First-principles data

crystal  system  theory  remark  result
SiO2 (amorphous, Si-CH3 coverage 4.1 nm⁻²)  etch step (*O)2Si(CH3)2 + H2O(g) → (*O)2Si(CH3)(OH) + CH4(g) (H2O replacing CH3), Si site, starting coordination 2 O (1.64, 1.65 Å) + 2 C (1.84, 1.85 Å), rupture of the 1.85 Å bond, lateral cell area 1.45 nm²  transition-state theory on HSE06-D3(BJ)//r²SCAN+rVV10  r2SCAN+rVV10 missed its lab check on barriers; may include the release of crowding strain; one patch of a glass that a learned potential made; one site of one small amorphous model  log10 of the rate constant of crossing the barrier in s⁻¹ (from the adsorbed state, 25 °C) -27.1; log10 of the rate constant of crossing the barrier in s⁻¹ (from the adsorbed state, 250 °C) -10.7; log10 of the rate constant of crossing the barrier in s⁻¹ (from the adsorbed state, 600 °C) -2.1
β-Si3N4(0001) slab with 6.0 NH2 and 6.0 NH surface sites per nm²  reaction Si-N-H* + AlCl3 → Si-N-AlCl2* + HCl (next cycle's ligand exchange; following N-H* + SiCl4 → N-SiCl3* + HCl and then N-SiCl3* + NH3 → N-SiCl2(NH2)* + HCl and then N-SiCl2(NH2)* + NH3 → N-SiCl(NH2)2* + HCl and then N-SiCl(NH2)2* + NH3 → N-Si(NH2)3* + HCl; the grafted Si is bonded to one NH of the surface), cell area 1.50 nm²  transition-state theory on r²SCAN+rVV10  this method missed its lab check on barriers; the products lie above the transition state  log10 of the rate constant of crossing the barrier in s⁻¹ (from the adsorbed state, 100 °C) 2.1; log10 of the rate constant of crossing the barrier in s⁻¹ (from the adsorbed state, 200 °C) 4.2; log10 of the rate constant of crossing the barrier in s⁻¹ (from the adsorbed state, 300 °C) 5.6; log10 of the rate constant of crossing the barrier in s⁻¹ (from the adsorbed state, 400 °C) 6.6